Calculated properties

Task: estimate the DD-PBE0 on HSE06 geometries result for a C_O-Y_Zr pair in monoclinic zirconium oxide (P21/c) (charge 0, spin 1/2, on the O site with 3 Zr at a mean 2.09 Å, about C1 symmetry, nucleus: Zr with 7 O at 2.04 to 2.28 Å, 3.17 Å from the atom with the most spin) (remark: the isotropic part lacks core polarization).
Answer: axial ⁹¹Zr hyperfine coupling b (A∥ = a + 2b) -2.04 MHz